r²SCAN predicts that AgCd (Pm-3m) (+2.25% biaxial strain in the (001) plane, other dimensions held) has a lowest Γ-point phonon frequency excluding acoustic modes (imaginary reported as negative) of 113.0 cm⁻¹. vdW-DF-C09 predicts that ordered Mg0.5Cd0.5Cl (C2/m) has a lowest Γ-point phonon frequency excluding acoustic modes (imaginary reported as negative) of 39.17 cm⁻¹. MACE-MPA-0 (machine-learned potential) gives HfAuGa (P-62m) a lowest Γ-point phonon frequency excluding acoustic modes (imaginary reported as negative) of 54.49 cm⁻¹. rVV10 predicts that C7H7NO3S (P-1) has a lowest Γ-point phonon frequency excluding acoustic modes (imaginary reported as negative) of 37.90 cm⁻¹. MACE-MPA-0 (machine-learned potential) gives Zr6OsNi (I4/mmm) a lowest Γ-point phonon frequency excluding acoustic modes (imaginary reported as negative) of 71.03 cm⁻¹. MACE-MPA-0 (machine-learned potential) predicts that Ca2Mg2SiGe (Pmc2_1) has a lowest Γ-point phonon frequency excluding acoustic modes (imaginary reported as negative) of 98.32 cm⁻¹. r²SCAN predicts that NiCuAl2 (P4/mmm) has a lowest Γ-point phonon frequency excluding acoustic modes (imaginary reported as negative) of 152.9 cm⁻¹. GGA-PBEsol gives V3Re2Al (P4/mmm) a lowest Γ-point phonon frequency excluding acoustic modes (imaginary reported as negative) of 104.0 cm⁻¹. GGA-PBEsol gives Ti2Ir2Co2ZnGa (P-4m2) a lowest Γ-point phonon frequency excluding acoustic modes (imaginary reported as negative) of 88.90 cm⁻¹. PET-OMat-S (machine-learned potential) gives GdRhP (I4_1md) a lowest Γ-point phonon frequency excluding acoustic modes (imaginary reported as negative) of 79.73 cm⁻¹. r²SCAN predicts that PtRh3Al (Imm2) has a lowest Γ-point phonon frequency excluding acoustic modes (imaginary reported as negative) of 90.28 cm⁻¹. r²SCAN gives Na3CrCl6 (P-31c) a lowest Γ-point phonon frequency excluding acoustic modes (imaginary reported as negative) of 43.05 cm⁻¹. SevenNet-0 (machine-learned potential) gives Al2B6N5P3 (P3m1) a lowest Γ-point phonon frequency excluding acoustic modes (imaginary reported as negative) of 71.22 cm⁻¹. GGA-PBEsol gives KBiRu2O6 (P4/mmm) a lowest Γ-point phonon frequency excluding acoustic modes (imaginary reported as negative) of -49.30 cm⁻¹. rigid-ion Morse (force field) predicts that SrZrTi2O7 (C2) has a lowest Γ-point phonon frequency excluding acoustic modes (imaginary reported as negative) of 25.10 cm⁻¹. GGA-PBEsol predicts that MoIr2Co (Amm2) has a lowest Γ-point phonon frequency excluding acoustic modes (imaginary reported as negative) of 115.9 cm⁻¹. MACE-MPA-0 (machine-learned potential) gives BaRhTeO6 (P312) a lowest Γ-point phonon frequency excluding acoustic modes (imaginary reported as negative) of 85.25 cm⁻¹. SevenNet-l3i5 (machine-learned potential) gives Li3ScAs2 (P-3m1) a lowest Γ-point phonon frequency excluding acoustic modes (imaginary reported as negative) of 110.1 cm⁻¹. PBEsol+D3(BJ) predicts that MgZnSe2 (P-6m2) has a lowest Γ-point phonon frequency excluding acoustic modes (imaginary reported as negative) of -88.96 cm⁻¹. r²SCAN predicts that alpha-Ti3Au has a lowest Γ-point phonon frequency excluding acoustic modes (imaginary reported as negative) of 145.2 cm⁻¹. SevenNet-l3i5 (machine-learned potential) gives Rb2K2CdBi2 (R-3m) a lowest Γ-point phonon frequency excluding acoustic modes (imaginary reported as negative) of 18.02 cm⁻¹. GGA-PBEsol predicts that Ti2CoSb (P2_1/m) has a lowest Γ-point phonon frequency excluding acoustic modes (imaginary reported as negative) of 92.28 cm⁻¹. GGA-PBEsol gives KZnN3O6 (R3) a lowest Γ-point phonon frequency excluding acoustic modes (imaginary reported as negative) of 82.97 cm⁻¹, a mean electronic dielectric constant ε∞ of 3.208, a directionally averaged long-wavelength refractive index of 1.791 and a double refraction (ne − no) of -0.013. r²SCAN gives KLiTlBi (R3m) a lowest Γ-point phonon frequency excluding acoustic modes (imaginary reported as negative) of 68.46 cm⁻¹. EAM (force field) predicts that Pd5Pt (P-62m) has a lowest Γ-point phonon frequency excluding acoustic modes (imaginary reported as negative) of 80.30 cm⁻¹. GGA-PBEsol predicts that Cd3Hg2STe4 (R3m) has a lowest Γ-point phonon frequency excluding acoustic modes (imaginary reported as negative) of 16.39 cm⁻¹. GGA-PBEsol predicts that Mg3CdBeSeTe4 (Cm) has a lowest Γ-point phonon frequency excluding acoustic modes (imaginary reported as negative) of 30.43 cm⁻¹. SevenNet-l3i5 (machine-learned potential) predicts that Lu2Ni4InSi3 (P-4m2) has a lowest Γ-point phonon frequency excluding acoustic modes (imaginary reported as negative) of 62.28 cm⁻¹. GGA-PBEsol gives CdSeO4 (Pmn21) a lowest Γ-point phonon frequency excluding acoustic modes (imaginary reported as negative) of 64.68 cm⁻¹, a mean electronic dielectric constant ε∞ of 3.673 and a directionally averaged long-wavelength refractive index of 1.917. MACE-MPA-0+D3(BJ) (machine-learned potential) gives MgZrSe2 (P63/mmc) a lowest Γ-point phonon frequency excluding acoustic modes (imaginary reported as negative) of 66.19 cm⁻¹. GGA-PBEsol gives dolomite CaMgC2O6 (R-3) (-0.8% uniaxial strain along [11-20]) a lowest Γ-point phonon frequency excluding acoustic modes (imaginary reported as negative) of 145.2 cm⁻¹, a mean electronic dielectric constant ε∞ of 2.820 and a directionally averaged long-wavelength refractive index of 1.679. As measured, unstrained CaMgC2O6 (dolomite, R-3) has a refractive index of 1.626 (single crystal, at 589 nm, mean of the principal indices). rVV10 predicts that CH3N3O2S (P-1) (at 1 GPa) has a lowest Γ-point phonon frequency excluding acoustic modes (imaginary reported as negative) of 52.89 cm⁻¹.